DFT results

At the SevenNet-0 (machine-learned potential) level, neutral interstitial O in TaZr3N2 (space group #63) (vs. pure elements, 24 atoms/cell) shows a defect formation energy of -4.33 eV.
At the SevenNet-l3i5 (machine-learned potential) level, a neutral Cu vacancy (site 1 of 2) in InCu6Ag (space group #187) (vs. pure elements, 24 atoms/cell) shows a defect formation energy of 0.58 eV.
According to MS1, a neutral As interstitial in Sr2As (space group I4/mmm) (30-atom cell, As-rich) (remark: doubtful: it includes the strain energy of another functional's geometry) has a defect formation energy of -0.83 eV.
At the MACE-MPA-0 (machine-learned potential) level, a neutral Zn-on-Nb antisite in Nb3Zn (space group Pm-3n) (32-atom cell, Nb-rich) shows a defect formation energy of 0.14 eV.
At the BEEF-vdW level, a neutral Bi-on-Pt antisite defect (next to 4 Bi and 8 Pt) in BiPt6Mg (space group #123) (vs. pure elements, 32 atoms/cell) (remark: doubtful: it includes the strain energy of another functional's geometry) shows a defect formation energy of 3.18 eV.
At the DFT (r2SCAN) level, a neutral Ge-on-Zn antisite defect (site 3 of 3) in Zn5Ir6Ge (space group #65) (vs. pure elements, 36 atoms/cell) shows a defect formation energy of -0.48 eV.
According to hybrid DFT (HSE06), a neutral W vacancy (site 3 of 3) in Mo5W7 (space group #65) (supercell size: 24 atoms, chemical potential limit: W-rich) (remark: doubtful: it includes the strain energy of another functional's geometry) has a defect formation energy of 4.10 eV.
At the r2SCAN+rVV10 level, a neutral O vacancy (3-fold site) in IrSc6O12 (space group #148) (vs. pure elements, 38 atoms/cell) shows a defect formation energy of 2.91 eV.
At the hybrid DFT (HSE06) level, a neutral O vacancy (site 4 of 5) in YAgW2O8 (space group C2/m) (24-atom cell, from the pure elements) (remark: doubtful: it includes the strain energy of another functional's geometry) shows a defect formation energy of 5.21 eV.
At the DFT-PBEsol level, a neutral Ga self-interstitial in Ga3In2N5 (space group #119) (vs. pure elements, 50 atoms/cell) shows a defect formation energy of 5.32 eV.
According to hybrid DFT (HSE06), a neutral Fe-on-Si antisite (site 2 of 4) in La2RuFeSi4 (space group Amm2) (32-atom cell, from the pure elements) (remark: doubtful: it includes the strain energy of another functional's geometry) has a defect formation energy of 0.17 eV.
At the DFT (r2SCAN) level, neutral interstitial O in ZrHf3CN3 (space group #221) (vs. pure elements, 32 atoms/cell) shows a defect formation energy of -0.36 eV.
At the PET-OMat-S (machine-learned potential) level, a neutral Ir-on-Sc antisite in Sc3IrGa5 (space group P31m) (27-atom cell, from the pure elements) shows a defect formation energy of 2.25 eV.
According to DFT-PBEsol, a neutral Br vacancy (site 3 of 3) in BiSr4Br5 (space group #12) (vs. pure elements, 30 atoms/cell) has a defect formation energy of 4.11 eV.
According to DFT-PBEsol, a neutral Sc-on-Bi antisite defect in BiSnSc4N2 (space group #187) (vs. pure elements, 32 atoms/cell) has a defect formation energy of 0.93 eV.
At the hybrid DFT (HSE06) level, a neutral Se-on-Ti antisite (site 1 of 3) in ZrTi3C2Se2 (space group P3m1) (32-atom cell, from the pure elements) (remark: doubtful: it includes the strain energy of another functional's geometry) shows a defect formation energy of 6.19 eV.